First-principles data

Formula  Symmetry  Case  Theory  Mean atomic volume [Å³/atom]
Ru5Ni  Cmmm  -  DFT (PBEsol)  13
Cu2AsCl  P3m1  at 3 GPa  SevenNet-l3i5 (machine-learned potential)  17